InAlO3 (space group R3c) | MACE-MPA-0 (machine-learned potential) | bulk modulus: 167 GPa
zinc-blende GaSb | GGA-PBEsol | bulk modulus: 49 GPa; vs experiment: bulk modulus 56.3 GPa (zincblende)
VWC2 (space group Pmm2) | MACE-MPA-0 (machine-learned potential) | bulk modulus: 398 GPa
ZnMgK2F6 (space group Fm-3m) | GGA-PBEsol | bulk modulus: 76 GPa
Zn2CaSr3N4 (space group Amm2) | MACE-MPA-0 (machine-learned potential) | bulk modulus: 67 GPa
GeC3 (space group P-4m2) | GGA-PBE | bulk modulus: 255 GPa
Zn2CdMgGe2O8 (space group Imm2) | MACE-MPA-0 (machine-learned potential) | bulk modulus: 142 GPa
Sn3Ti2S5Se5 (space group P3m1) | SevenNet-l3i5+D3(BJ) (machine-learned potential) | bulk modulus: 39 GPa